Q: What does r2SCAN molecular dynamics give for the recoil ejection of NH from the surface of reorganized amorphous Si$_{3}$N$_{4}$ network with fluorine and NH present (8.585 eV of recoil energy imparted along the outward normal to the entire NH moiety, attached via 2 N–Si bonds with its N lying 0.68 Å beneath the topmost atom, 1.16 nm² simulation cell, 0 K, single run) (remark: a learned potential made the glass)?
A: The ΔE$_{pot}$ at 5.41 fs is 2.61 eV, the ΔE$_{pot}$ at 12.38 fs is 5.12 eV, the ΔE$_{pot}$ at 25.77 fs is 7.15 eV, the ΔE$_{pot}$ at 45.09 fs is 7.24 eV, the ΔE$_{pot}$ at 74.13 fs is 7.45 eV and the ΔE$_{pot}$ at 109.61 fs is 7.30 eV.

Task: estimate the r2SCAN molecular dynamics result for one impact of a neutral 25 eV Ar atom on initially clean Si(100)-p(2×2) buckled-dimer surface with Cl at a coverage of 10.2 × 10¹⁴ cm⁻² (incident along the normal, on a line that passes 1.55 Å from Cl 0.7 Å below the top and 1.81 Å from Cl 1.9 Å below the top, slab at 0 K, depths below the host's highest atom, negative above it) (remark: one trajectory, not a mean).
Answer: ΔE$_{pot}$ at 1.2 fs -0.02 eV, ΔE$_{pot}$ at 7.1 fs 0.05 eV, ΔE$_{pot}$ at 13 fs 0.64 eV, ΔE$_{pot}$ at 19.1 fs 2.97 eV, ΔE$_{pot}$ at 25.7 fs 5.59 eV and ΔE$_{pot}$ at 32.9 fs 5.22 eV

Task: estimate the r2SCAN molecular dynamics result for one impact of a neutral 8 eV He atom on bare W(100) surface (target at 0 K, bombarded at normal incidence, line of incidence 1.21 and 1.58 Å from two W atoms in the top surface plane, depth zero at the highest host atom, negative on the vacuum side) (remark: one trajectory, not a mean).
Answer: ΔE$_{pot}$ at 24.3 fs 4.12 eV, ΔE$_{pot}$ at 28.8 fs 1.63 eV, ΔE$_{pot}$ at 32.7 fs 0.79 eV, ΔE$_{pot}$ at 36.3 fs 0.40 eV, ΔE$_{pot}$ at 43.4 fs 0.22 eV and ΔE$_{pot}$ at 47 fs 0.24 eV

Q: What does r2SCAN molecular dynamics give for one impact of a neutral 5 eV Ar atom on graphite(0001) (incident at 60° from the normal, on a line that passes 1.74 Å from C at the top and 1.03 Å from C at the top, slab at 0 K, depths below the host's highest atom, negative above it) (remark: the total energy wasn't well conserved; one trajectory, not a mean)?
A: The ΔE$_{pot}$ at 1.3 fs is -0.03 eV, the ΔE$_{pot}$ at 15.6 fs is -0.01 eV, the ΔE$_{pot}$ at 28.6 fs is 0.11 eV, the ΔE$_{pot}$ at 41.6 fs is 0.47 eV, the ΔE$_{pot}$ at 57.2 fs is 0.94 eV and the ΔE$_{pot}$ at 72.8 fs is 1.03 eV.

Q: What does r2SCAN molecular dynamics give for the recoil ejection of Cl from the surface of Si$_{0.5}$Ge$_{0.5}$(100)(2×1) with one H at each end of every dimer, after taking up 0.8 × 10¹⁴ HCl/cm² (single trajectory, topmost Cl bonded to 1 surface Si atom and given 4.99 eV of kinetic energy along the outward normal, 1.22 nm² supercell, T = 0 K)?
A: The ΔE$_{pot}$ at 10.19 fs is 0.86 eV, the ΔE$_{pot}$ at 22.48 fs is 1.99 eV, the ΔE$_{pot}$ at 35.68 fs is 2.87 eV, the ΔE$_{pot}$ at 53.28 fs is 3.64 eV and the ΔE$_{pot}$ at 77.48 fs is 3.94 eV.

Task: estimate the r2SCAN molecular dynamics result for one impact of a neutral 25 eV Ar atom on bare Cu(111) surface (at normal incidence, aiming point 0.1 Å from the highest Cu atom, line of incidence 0.10 Å from surface Cu and 1.36 Å from Cu at a depth of 2.1 Å, substrate at 0 K, depths relative to the highest substrate atom, positive into the substrate) (remark: one trajectory, not a mean).
Answer: ΔE$_{pot}$ at 46.7 fs 11.19 eV, ΔE$_{pot}$ at 62.3 fs 7.32 eV, ΔE$_{pot}$ at 78.6 fs 11.49 eV, ΔE$_{pot}$ at 94.9 fs 11.00 eV, ΔE$_{pot}$ at 135.6 fs 13.82 eV and ΔE$_{pot}$ at 176.7 fs 11.00 eV

Task: estimate the r2SCAN molecular dynamics result for one impact of a neutral 35 eV Ar atom on rearranged form of amorphous SiO2 with F (incident along the normal, on a line that passes 0.56 Å from F 1.4 Å below the top and 0.92 Å from Si 2.3 Å below the top, slab at 0 K, depths below the host's highest atom, negative above it) (remark: the total energy wasn't well conserved; one trajectory, not a mean; a learned potential made the glass).
Answer: ΔE$_{pot}$ at 1 fs -0.02 eV, ΔE$_{pot}$ at 6 fs 0.13 eV, ΔE$_{pot}$ at 11 fs 1.99 eV, ΔE$_{pot}$ at 16.5 fs 10.51 eV, ΔE$_{pot}$ at 17.8 fs 11.63 eV and ΔE$_{pot}$ at 24.5 fs 6.33 eV

Task: estimate the r2SCAN molecular dynamics result for one impact of a neutral 15 eV Ar atom on bare monoclinic HfO2(-111) (incident along the normal, aimed at a point 0.1 Å from the middle of the widest gap between the top atoms, on a line that passes 0.30 Å from O 2.0 Å below the top and 1.78 Å from Hf 1.5 Å below the top, slab at 0 K, depths below the host's highest atom, negative above it) (remark: one trajectory, not a mean).
Answer: ΔE$_{pot}$ at 156.6 fs 3.96 eV